Calculated properties

- α-cristobalite SiO<sub>2</sub>(101) slab with 4.9 single Si–OH groups per square nanometer of surface, reaction O-Zr(NEtMe)3* + H2 → O-ZrH(NEtMe)2* + HNEtMe (co-reactant's ligand exchange; following O-H* + Zr(NEtMe)4 → O-Zr(NEtMe)3* + HNEtMe; the grafted Zr is bonded to one O and one OH of the surface), 1.63 nm² cell: rev-vdW-DF2//r²SCAN+rVV10 (remark: r2SCAN+rVV10 missed its lab check on barriers; a barrierless path may exist) activation energy E<sub>a</sub> measured from the adsorbed state 1.04 eV, energy of the activated complex with the isolated reactants taken as zero 0.93 eV, reverse barrier from the adsorbed products 0.57 eV, overall energy barrier including desorption (largest rise from any state to a subsequent one) 1.44 eV
- reaction 31 Ni(Me-amd)2(g) + 12 SiHCl3(g) → Ni31Si12(s) + 62 CH3NC(CH3)NCH2(g) + 19 H2(g) + 36 HCl(g), Me-amd: N,N'-dimethylacetamidinate: ωB97M-V with measured sublimation enthalpies and rev-vdW-DF2's formation energy of the solid (remark: this method missed its lab check) reaction enthalpy at 298 K 48.73 eV